First-principles data

* Ca2InPd2 (C2/c), r2SCAN structure, axes b < c < a: GGA-PBEsol average Fermi velocity 5.38 ×10⁵ m/s
* gaseous TeI3, name: tellurium triiodide: ωB97M-V//ωB97X-D3(BJ) weight of I-centered 5p orbitals in the vertical-ionization hole orbital 58 %, weight of Te-centered 5p orbitals in the vertical-ionization hole orbital 36 %, weight of Te-centered 5s orbitals in the vertical-ionization hole orbital 4 %, root-mean-square orbital radius r_rms of the electron removed by vertical ionization 2.6 angstrom
* pair of neutral Mg and Al atoms in vacuum, lowest electronic state found, relative to the separate atoms: scalar-relativistic Hartree-Fock (remark: not checked against measurements) interatomic potential at 2.4 Å 0.556 eV, interatomic potential at 2.6 Å 0.207 eV
* β-N4Si3 (P63/m), C at the Si position next to a N vacancy, charge 0, spin 1/2, on the N site with 3 Si at a mean 1.73 Å, about Cs symmetry: PBEsol on HSE06 geometries integrated spin density summed over all C sites 0.55 electrons, integrated spin density summed over all N sites 0.29 electrons, integrated spin density summed over all Si sites 0.16 electrons
* adsorbed MoO2Cl2 on Mo(110) with preadsorbed B at 23.2 atoms/nm², 1.12 nm² cell: optB88-vdW//rev-vdW-DF2 (remark: the same calculation in rev-vdW-DF2 missed its lab check on clean surfaces; it may split as it lands) ΔΔE_ads vs. clean surface (positive = weaker binding) 3.03 eV
* amorphous form of In2O3, In atom (bonded to 6 O and 1 H; to 6 O without the defect; 2.03 Å from the defect) at interstitial H (charge -1; as H on metal; nearest metals In at 1.9 Å, In at 2.0 Å, In at 2.9 Å, In at 3.0 Å and In at 3.2 Å): r²SCAN (remark: such values missed their lab check, which had only other elements; a learned potential made the glass; usually not the lowest form at this charge; the sign means little, as η is near 1) C_Q(¹¹⁵In) -109 MHz, electric-field-gradient (EFG) asymmetry η 0.91
* a-SiCN:H (39 at.% H, Si36N22C28H54), reaction Si-C + HCl → Si-Cl + H-C of one molecule with one Si-C bond, at one 1.89 Å bond picked for a low transition state and for a low product, with the attacked Si bonded to 1 H, 1 N and 2 C, and the leaving C to 1 H and 3 Si at angles of 90°, 110° and 146° to the bond: r2SCAN+rVV10 (remark: barely checked against measurements; the glass is a bond-switching model; probably about 0.2 eV too low, to judge by coupled cluster on molecules; the highest of 2 saddles) reaction barrier measured from the free molecule and the empty glass 0.38 eV, reaction barrier measured from the molecule's most stable state beside the bond 0.83 eV
* amorphous Ni2Al3, melt-quenched: GGA-PBEsol (remark: a learned potential made the glass) shortest Ni–Ni nearest-neighbor distance 2.32 angstrom, minimum Ni–Al interatomic distance 2.20 angstrom, shortest Al–Al nearest-neighbor distance 2.45 angstrom
* amorphous form of InGaZnO4, O atom (bonded to 2 In and 1 Ga; 3.89 Å from the defect) at an O vacancy (charge +2; the missing O was bonded to 1 Ga and 2 Zn; nearest metals Zn at 2.2 Å, Ga at 2.5 Å, Zn at 2.8 Å, Ga at 3.1 Å and Ga at 3.5 Å): r²SCAN (remark: such values missed their lab check; a learned potential made the glass) ¹⁷O C_Q -4.73 MHz, electric-field-gradient (EFG) asymmetry η 0.68
* the reactant complex of the gas-phase insertion NbCl5 + SiH2 → Nb(SiH2Cl)Cl4, singlet: PBE0-D3(BJ)//ωB97X-D3(BJ) (remark: not checked against measurements) enthalpy relative to the separated reactants at 298 K -125.9 kJ/mol
* gas-phase reaction Ti(OEt)4 + H2O → Ti(OH)(OEt)3 + EtOH: ωB97M(2)//PBE0-D3(BJ) (remark: not checked against measurements) molar enthalpy of reaction, Δ_rH_m, at 298 K 11.9 kJ/mol
* diamond (C), As-vacancy complex, charge +1, spin 1, about D3d symmetry: HSE (remark: such values missed their lab check; not corrected for spin contamination) electron spin dipole-dipole part of the fine-structure parameter D 966 MHz, magnitude of the spin-spin contribution to the fine-structure parameter E 0.00 MHz
* Ru(0001) (clean), band of the C-C stretch of CH bonded to two C and Ru (mixed with the bend of CH bonded to two C and Ru; the highest in wavenumber of 4 such; 2 modes per cell) at the reacting site after the step aniline → NHPh* + H* (aniline dissociates at a bond to H), 1.0 nm² cell: rev-vdW-DF2 (remark: such values missed their lab check in r2SCAN+rVV10; the product may have lower forms) intensity-weighted harmonic frequency ΣI_iω_i/ΣI_i 1422 cm^-1
* HfSiO4 on (001) silicon, O atom (bonded to 2 Si at 1.63 to 1.64 Å with an angle of 145°; 4.1 Å from the defect's centre; 0.1 Å into the Si from the interface) at a Si dangling bond (backed by three Si) (charge +1; 1.0 Å into the Si from the interface) in a stack: PBEsol ΔSCF on HSE06 geometries (remark: atoms' shifts narrowly missed their lab check; one small model of the interface; a final state kept from drawing electrons into an empty level; includes this model's interface dipole) oxygen 1s binding energy minus its average over the interior of the amorphous HfSiO4 lacking the defect -0.03 eV, initial-state component of the O 1s binding-energy shift, referenced to the average peak position inside the pristine a-HfSiO4 0.51 eV, core-hole relaxation contribution to the O 1s chemical shift vs. the defect-free a-HfSiO4 interior average -0.54 eV
* Ni-doped Al(111) (one substitutional Ni in the topmost layer): RPBE on rescaled rev-vdW-DF2 geometries (remark: the same calculation in rev-vdW-DF2 missed its lab check on pure metals) E_sub (Ni replacing Al, vs. solid Al and FM solid Ni) -0.60 eV, impurity segregation energy, E(this site) − E(same site type 4.7 Å deep) 0.15 eV
* polar Pca2₁ HfO2 with cation-site fractions of 6.25% Y and 6.25% Ta, (001) film at 0% biaxial strain, one quasi-random Hf28Y2Ta2O64 cell, single domain, axis 1 the long one and 3 along the polarization as counted from fluorite: r2SCAN+rVV10 (remark: not checked against measurements) effective piezoelectric coefficient d33,f of a clamped film along the film normal -3.64 pm/V
* antiparallel bilayer PtSe2 with AbC AcB stacking, under a vertical pressure of 2 GPa, sites lettered from the bottom, anions in capitals: LDA (remark: not checked against measurements) VBM relative to the vacuum level above -4.994 eV, energy of the conduction band bottom with the top-side vacuum level set to zero -4.688 eV
* loss of S⁻ from CrS2 on gas-phase electron attachment to leave neutral CrS: B2GP-PLYP-D3(BJ)//ωB97X-D3(BJ) (remark: not checked against measurements; an electronic state is unsure) 0 K thermochemical threshold energy 0.71 eV
* reaction 5 Al(C2H5)3(g) + TaCl5(g) → Ta(s) + 5 Al(C2H5)2Cl(g) + 5/2 C2H4(g) + 5/2 C2H6(g): RPBE//rev-vdW-DF2 (remark: this method missed its lab check, putting depositions too far uphill) electronic contribution to the reaction energy -2.24 eV, reaction free energy at 200 °C with each gas at 1 bar -4.98 eV, reaction free energy at 300 °C with each gas at 1 bar -5.54 eV, reaction free energy at 400 °C with each gas at 1 bar -6.07 eV
* an extra Al atom in amorphous Pd80Si20, relaxed from the largest voids, mean over sites: r²SCAN (remark: a learned potential made the glass) atoms-in-molecules (AIM) charge on Al at the saddle of the easiest diffusion jump 2.02 e, VB(Al) at the TS of the lowest-Ea hop 5.8 Å^3, magnetic moment of Al at the saddle point of the jump with the lowest migration barrier 0.0 Bohr magnetons, shortest interatomic distance to Al at the saddle point of the minimum-barrier jump 2.37 angstrom
* monoclinic HfO2(010) between Mo(110) electrodes, model's 5 O atoms bonded to two Hf and one Mo in the monoclinic HfO2(010) in a stack: PBEsol on r2SCAN geometries (remark: atoms' shifts narrowly missed their lab check; one small model of the interface; the shift's zero is unsure by a few tenths of an eV) mean O 1s binding energy shift in the initial-state approximation with respect to the average line position in monoclinic HfO2(010) at 3 to 5.5 Å from the metal -0.08 eV, lowest value of the initial-state contribution to the O 1s binding energy shift, measured from the mean line in monoclinic HfO2(010) at a distance of 3 to 5.5 Å from the metal -0.27 eV, O 1s initial-state CLS, maximum (ref. mean line in m-HfO2(010), 3–5.5 Å from metal) 0.18 eV
* gas-phase dissociative electron attachment e⁻ + dmae → CH2NMe2⁻ + HCHO, parent molecule: 2-dimethylaminoethoxyl radical: PBE0-D3(BJ)//ωB97X-D3(BJ) (remark: not checked against measurements) 0 K thermochemical threshold energy 0.84 eV
* loss of F⁻ from RuFCl2 on gas-phase electron attachment to leave neutral RuCl2: PBE0-D3(BJ)//ωB97X-D3(BJ) (remark: not checked against measurements) 0 K thermochemical threshold energy 0.05 eV
* the first intermediate in the aqueous cleavage of the Nb-O bond of NbO(OH)2-ONbO(OH)2 (a cluster model of Nb2O5) by H3PO4, 3 further explicit waters, etchant at 1 mol/L, a path on which the metal first binds the new group; at this point: with the bond whole and a new group other than water on the metal: B3LYP-D4/C-PCM length of the Nb–O bond to the leaving group 1.944 angstrom